First-principles data

Within r2SCAN+rVV10, the band of the N-H stretch of NH bonded to two Si (one mode per cell) at the reacting site before the step N-HfCl(NH2)2* + NH3 → N-Hf(NH2)3* + HCl (earlier: HfCl4 binds at N-H and loses Cl as HCl, then NH3 replaces the grafted group's Cl with NH2, releasing HCl (twice)) on (0001) face of beta-Si₃N₄ carrying 6.0 NH₂ sites and 6.0 NH sites per nm² (1.5 nm² surface cell) (remark: such values missed their lab check in r2SCAN+rVV10) is found to have a harmonic wavenumber of 3438 cm-1, an anharmonic wavenumber (Morse estimate) of 3269 cm-1 and a harmonic wavenumber with D in place of H of 2512 cm-1.
The C_O–Sc_Hf center in monoclinic HfO₂ (charge 0, at a 3-fold site of O, C1 symmetry, local vibrational mode: the only one, mainly a stretch of O-C) was studied in PBEsol at r2SCAN's lattice (remark: its lab check passed, but had no case like this), where its harmonic wavenumber equals 1088 cm-1.
The band of the Ge-N stretch of N bonded to two C and Ge (one mode per cell) at the reacting site after the step Hf(NMe2)4 → Hf(NMe2)3* + NMe2* on p(2×2) buckled-dimer reconstruction of clean Ge(100) (1.3 nm² surface cell) was studied in r2SCAN+rVV10 (remark: the product may have lower forms), where its harmonic wavenumber equals 548 cm-1 and its harmonic wavenumber with D in place of H equals 486 cm-1.
Within DFT-r2SCAN, Sn on Si's site next to interstitial C in diamond cubic Si [Fd-3m] (charge -1, Cs symmetry, local vibrational mode: the 2nd highest of 4 found about its light atoms) (remark: the defect has a further local mode, which wasn't calculated) is found to have a harmonic wavenumber of 864 cm-1, a harmonic wavenumber (64-site cell, one k-point) of 862 cm-1, a harmonic wavenumber (¹³C in place of ¹²C at the defect's C) of 839 cm-1 and a harmonic wavenumber (³⁰Si in place of ²⁸Si at a Si 1.76 Å from the defect's C) of 858 cm-1.
Within rev-vdW-DF2, the band of the bend of OH bonded to two Al (mixed with the rock of CH3 bonded to Si; the lower in wavenumber of 2 such; 3 modes per cell) at the reacting site before the step O-SiMe3* + ZnEt2 → O-ZnEt* + SiMe3Et (earlier: SiMe3(NMe2) binds at O-H and loses NMe2 as HNMe2) on hydroxylated α-Al₂O₃(0001) slab bearing 15.3 bridging OH per square nanometer of surface (1.4 nm² surface cell) (remark: such values missed their lab check in r2SCAN+rVV10) is found to have a harmonic wavenumber (intensity-weighted mean) of 810 cm-1.
The band of the O-H stretch of weakly hydrogen-bonded OH bonded to Si (one mode per cell) at the reacting site before the step O-Hf(C5H5)(NMe2)(OH)* + H2O → O-Hf(C5H5)(OH)2* + HNMe2 (earlier: HfCp(NMe2)3 binds at O-H and loses NMe2 as HNMe2, then H2O replaces the grafted group's NMe2 with OH, releasing HNMe2) on α-cristobalite SiO2(101) with 4.9 single silanols per nm² (1.6 nm² cell) was studied in rev-vdW-DF2 (remark: such values missed their lab check in r2SCAN+rVV10), where its harmonic wavenumber equals 3532 cm-1.
Within r2SCAN+rVV10, the band of the symmetric C-H stretch of CH3 bonded to Al (2 modes per cell) at the reacting site before the step O-H* + O-AlMe2* → (O)2AlMe* + CH4 (earlier: AlMe3 monomer binds at O-H and loses Me as CH4) on amorphous InGaZnO₄ slab bearing 6.9 OH per square nanometer of surface (1.2 nm² surface cell) (remark: such values missed their lab check in r2SCAN+rVV10; one small patch, and a learned potential made the glass; noisy force constants) is found to have a harmonic wavenumber (intensity-weighted mean) of 2979 cm-1, an anharmonic wavenumber (Morse estimate) of 2850 cm-1 and a harmonic wavenumber with D in place of H of 2140 cm-1.